First-principles data

Q: What does r2SCAN+rVV10 with HSE06 band edges give for Pm-3m PrMg(100) on P42/nmc ZrO2(001) (remark: this method failed a lab check: a barrier's change between two metals on one substrate; 4f levels left out)?
A: The electron barrier is 0.65 eV and the hole barrier is 5.04 eV.

Q: What does r2SCAN+rVV10 give for NiAl(110) on RuB2(210) (ruthenium diboride structure)?
A: The work of separation is 3.11 J/m², the work of adhesion (at most twice the metal's surface energy) is 3.11 J/m², the contact angle is 56 degrees and the spacing is 1.30 Å.

Task: estimate the r2SCAN+rVV10 result for NiSb(10-11) [P63/mmc] on KF(100) [Fm-3m] (remark: this method failed a lab check: work of separation).
Answer: work of separation 0.62 J/m²

Task: estimate the r2SCAN+rVV10 with HSE06 band edges result for CuAl2(110) [I4/mcm]/CdGeAs2(110) [I-42d] (remark: this method failed a lab check: a barrier's change between two metals on one substrate).
Answer: electron barrier -0.20 eV and hole barrier 0.65 eV

Task: estimate the HSE06+SOC result for the junction between GaAs1−xPx (x = 0.125) and AlAs1−xPx (x = 0.125) grown on AlAs0.875P0.125(001).
Answer: electron barrier from the first layer into the second -0.039 eV, hole barrier from the first layer into the second 0.602 eV, theoretical first layer's gap 1.427 eV and theoretical second layer's gap 1.990 eV

Q: What does r2SCAN+rVV10 give for NiF2(100) [P42/mnm] on RbBr(100) [Fm-3m]?
A: The work of separation is 0.42 J/m², the shortest distance across is 2.62 Å and the interface dipole is 2.00 eV.

Q: What does r2SCAN with HSE06 band edges give for crystalline VZrN2 on amorphous HfO2 with 2 O/nm² between them (remark: a learned potential made the glass; doubtful)?
A: The hole barrier is 3.832 eV.

Q: What does r2SCAN+rVV10 give for Pnma PdSi(111) on Cmc21 Bi2GeO5(110) (remark: this method failed a lab check: work of separation)?
A: The work of separation is 1.58 J/m².

Q: What does dielectric-dependent PBE0 give for the a-Zn0.9Hf0.1O1.1/4H-SiC heterojunction (remark: a learned potential made the glass)?
A: The theoretical insulator gap is 3.379 eV.

Task: estimate the r2SCAN with HSE06 band edges result for Fe3Re on amorphous ZrO2 (remark: a learned potential made the glass; doubtful).
Answer: hole barrier 3.633 eV

Q: What does r2SCAN+rVV10 give for CrB(111) [Cmcm] on InBi(001) [P4/nmm]?
A: The work of separation is 1.07 J/m², the shortest distance across is 2.40 Å and the contact potential is 0.67 eV.

Task: estimate the r2SCAN+rVV10 with HSE06 band edges result for the 2D heterostructure PtTeSe/InSe (remark: this method failed a lab check: barrier for holes).
Answer: hole barrier from the lower sheet into the upper -0.858 eV

Q: What does r2SCAN meta-GGA give for the ScGe–AlGaAs2(001) interface?
A: The interface energy is -0.34 J/m².

Task: estimate the r2SCAN with hybrid band edges result for the a-Tm0.7Al0.3O1.29N0.14/GaN heterojunction (remark: a learned potential made the glass; this method failed a lab check: barrier for electrons; 4f levels left out).
Answer: electron barrier 1.482 eV

Task: estimate the dielectric-dependent PBE0 result for the a-Hf0.8Zr0.2O1.45N0.36/Si heterojunction (remark: a learned potential made the glass; this method failed its lab check).
Answer: theoretical insulator gap 4.635 eV

Task: estimate the r2SCAN+rVV10 result for Zr(0001) [P63/mmc] on AuSn(10-10) [P63/mmc].
Answer: work of separation 2.81 J/m², shortest distance across 2.84 Å and contact potential 0.00 eV